First-principles data

Crystal & Space group & System & Method & Remark & Energy of substitution [eV] \\
\hline
Sn$_{2}$Si$_{3}$C$_{2}$Ge$_{3}$ & C2, No. 5 & Pb at the Sn position, 1 out of 6 & GGA-PBEsol & - & 0.8 \\
UCo$_{2}$Ge$_{2}$ & I4/mmm, No. 139 & Ni at the Co position, 1 out of 10 & MACE-MPA-0 (machine-learned potential) & - & 0.0 \\
Ga$_{4}$Al$_{2}$P$_{3}$Sb$_{3}$ & P3m1, No. 156 & Pb at the Ga position (site 2 of 4), 1 out of 12 & MACE-MPA-0 (machine-learned potential) & - & 1.3 \\
Sc2C & P-3m1 & Ag substituting for Sc, 1 in 18 & TM & doubtful: it includes the strain energy of another functional's geometry & 1.8 \\
BaIr$_{2}$In$_{9}$ & P6/mmm, No. 191 & Fe at the Ir position, 1 out of 4 & HSE06 hybrid DFT & doubtful: it includes the strain energy of another functional's geometry & 3.0 \\
Ti$_{3}$Ta$_{4}$NbC$_{4}$ & P3m1, No. 156 & Hf at the Nb position, 1 out of 4 & HSE06 hybrid DFT & doubtful: it includes the strain energy of another functional's geometry & 0.2 \\
hexagonal WN & P$\bar{6}$m2, No. 187 & Bi at the W position, 1 out of 18 & GGA-PBEsol & doubtful: the cell isn't fully relaxed & 3.8 \\
LaCo$_{2}$ & Fd$\bar{3}$m, No. 227 & Al at the Co position, 1 out of 16 & HSE06 hybrid DFT & doubtful: the cells may be in different spin or electronic states, so their differences needn't come from the stated change & -2.5 \\
MgHf$_{2}$Zr & P4mm, No. 99 & Zn at the Mg position, 1 out of 9 & HSE06 hybrid DFT & - & -0.4 \\
orthorhombic ZnSiN$_{2}$ & - & Ag at the Zn position, 1 out of 8 & GGA-PBEsol & - & 3.5 \\
Hg$_{3}$Zn$_{5}$Te$_{8}$ & Cm, No. 8 & Cu at the Zn position (site 3 of 4), 1 out of 10 & r2SCAN meta-GGA & - & 1.1 \\
Hf2Ti2CN3 & P4/mmm & B substituting for C, 1 in 4 & MACE-MPA-0 (machine-learned potential) & - & 0.7 \\
ZrMoSi$_{4}$C$_{6}$ & Pmm2, No. 25 & Hf at the Zr position, 1 out of 4 & DFT-LDA & doubtful: it includes the strain energy of another functional's geometry & -0.2 \\
LaNiSb & P63/mmc & Bi substituting for Sb, 1 in 8 & HSE06 hybrid DFT & - & 0.8 \\
Zr$_{7}$Te & Fm$\bar{3}$m, No. 225 & P at the Te position, 1 out of 4 & HSE06 hybrid DFT & - & 0.4 \\
Pd$_{8}$In$_{2}$Bi & Cmmm, No. 65 & Cd at the In position, 1 out of 6 & r2SCAN meta-GGA & - & 0.8 \\
Pd$_{3}$Ni & I4/mmm, No. 139 & Co at the Ni position, 1 out of 8 & r2SCAN meta-GGA & - & -0.1 \\
In$_{3}$Te$_{4}$ & R$\bar{3}$m, No. 166 & Rh at the In position (site 2 of 2), 1 out of 12 & PET-MAD-S 1.6 (machine-learned potential) & doubtful: it includes the strain energy of another functional's geometry & 0.4 \\
KN2O2SF5 & P21/m & P substituting for N (2-fold site), 1 in 8 & r²SCAN+D3(BJ) & - & 0.1 \\
LiLa$_{2}$FeO$_{6}$ & R$\bar{3}$, No. 148 & F at the O position, 1 out of 24 & r2SCAN meta-GGA & not the ground state & -1.7 \\
Ga3AlAs4 & P21 & Cd substituting for Ga (site 3 of 3), 1 in 12 & GGA-PBEsol & - & 0.7 \\
Hf$_{2}$Fe$_{2}$Zn & P4/mbm, No. 127 & Cu at the Fe position, 1 out of 12 & MACE-MPA-0 (machine-learned potential) & - & 0.1 \\
Ru$_{2}$Co$_{3}$NiAl$_{6}$ & Pmmm, No. 47 & Ge at the Al position (next to 6 Al, 4 Co, 2 Ni and 2 Ru), 1 out of 12 & GGA-PBEsol & - & 0.6 \\
ZrSi2 & C2/c & Na substituting for Zr, 1 in 10 & PET-OMAD-S (machine-learned potential) & - & 3.6 \\
CoPSe & Pca2$_{1}$, No. 29 & S at the P position, 1 out of 8 & SevenNet-0 (machine-learned potential) & - & 0.5 \\
Sr3GeO5 & I4/mcm & Sn substituting for Ge, 1 in 4 & BLYP & doubtful: it includes the strain energy of another functional's geometry & 1.9 \\
SrAg$_{3}$Al$_{2}$ & P6/mmm, No. 191 & In at the Ag position, 1 out of 18 & vdW-DF2 & - & 0.4 \\
Ag$_{2}$HgSnSTe$_{3}$ & Cm, No. 8 & Pb at the Sn position, 1 out of 4 & GGA-PBEsol & - & 0.6 \\
bixbyite In$_{2}$O$_{3}$ & - & Be at the In position (site 2 of 2), 1 out of 16 & vdW-DF2 & doubtful: it includes the strain energy of another functional's geometry & 0.3 \\
Cd$_{5}$HgTe$_{6}$ & P1, No. 1 & Bi at the Cd position (site 4 of 5), 1 out of 10 & SCAN & doubtful: it includes the strain energy of another functional's geometry & 2.1 \\
Sn$_{3}$Si$_{11}$C$_{2}$ & P3m1, No. 156 & Ge at the Sn position (site 1 of 3), 1 out of 9 & r²SCAN+SOC & doubtful: it includes the strain energy of another functional's geometry & -0.9 \\
awaruite (Ni$_{3}$Fe) & - & Si at the Ni position, 1 out of 24 & GGA-PBEsol & - & -0.9 \\